{"formula": "(010)-oriented YAlN₂ surface", "sg": "Pna2₁, no. 33", "case": "d_slab = 14.0 Å", "xc": "DFT-LDA", "remark": "doubtful: it includes the strain energy of another functional's geometry", "surface energy [J/m^2]": 1.67}
{"formula": "SnMoSe4", "sg": "Cm", "case": "sheet, 4 layers", "xc": "HSE", "calculated energy band gap [eV]": 0.00}
{"formula": "Ti4Au4Al3In", "sg": "Imm2", "xc": "SevenNet-0 (machine-learned potential)", "formation energy per atom [eV atom⁻¹]": -0.48}
{"formula": "(001)-oriented AuAl surface", "sg": "P4/nmm, no. 129", "case": "d_slab = 10.5 Å", "xc": "r2SCAN+SOC", "surface energy [J/m^2]": 0.95}